DFT results

compound	system	method	remark	shortest interfacial O-La bond, adsorbate O to substrate La [angstrom]	closest H···F hydrogen-bonding contact, adsorbate O-H as donor [angstrom]	largest change in O–H bond distance upon adsorption [angstrom]
H2O adsorbed on fluorinated hexagonal La2O3(0001), with 15.0 F per nm²	coverage 0.83 per nm², intact	r2SCAN+rVV10	one of several forms of this termination; the surface is metastable, as it has a lower form; a bond of the surface opens	2.60	1.78	0.012